We ran PBE+U on HfGeO4 (Cmmm) and found that its calculated band-gap energy is 1.54 eV.
We ran LAK on TiAl2PbO6 (P-3m1) and found that its mean density of states in a window of roughly ±0.2 eV centred on E_F is 0.371 states/eV per atom, its degree of spin polarisation around E_F is 53.08 % and its largest local spin magnetic moment μ_spin is 0.245 μ_B.